Task: estimate the PBEsol ΔSCF on r2SCAN+rVV10 geometries result for a surface Al atom (bonded to 5 O, and to O of the adsorbate; 1.6 Å below the adsorbate-free surface's top heavy atom) beside intact adsorbed acetylacetone (enol) on hydroxylated α-Al₂O₃(1-102) surface with 4.1 terminal and 4.1 bridging OH groups per nm² (coverage 0.82 per nm²) (remark: at best metastable, as a reacted form is lower).
Answer: Al 2p3/2 binding energy shift relative to the substrate peak 0.10 eV

Task: estimate the r2SCAN ΔSCF on r2SCAN+rVV10 geometries result for a surface Al atom (bonded to 3 N and O, and to F of the adsorbate; 1.6 Å below the adsorbate-free surface's top heavy atom) beside intact adsorbed WF6 on AlN(10-10) fully covered with Al-OH and N-H groups (one OH per top Al, one H per top N) (coverage 1.08 per nm²) (remark: its lab check passed, but had no case like this; the surface is metastable, as it has a lower form; partly dissociated, with a bond stretched by over 18%; at best metastable, as a reacted form is lower; a bond of the surface opens).
Answer: Al 2p3/2 binding energy shift relative to the substrate peak 0.91 eV, Al 2p3/2 XPS shift due to initial-state effects, measured from the substrate's own peak 0.61 eV and screening component of the substrate-referenced aluminum 2p3/2 binding-energy shift 0.30 eV